Simulation summary

Q: What does DFT (r2SCAN) give for Nd2PdPtO5 (P4_1, tetragonal)?
A: The ρ is 9.12 g/cm3 and the energy relative to competing phases is -10 meV/atom.

Task: estimate the r²SCAN+U result for 3R-CuInO2 (temperature: 300, grain: 50).
Answer: κ_L along c at room temperature (r2SCAN+U, phonon BTE) 38.67 W/(m·K) and r2SCAN+U lattice thermal conductivity at room temperature for a grain size of 50 nm, normalized to the bulk value 34 %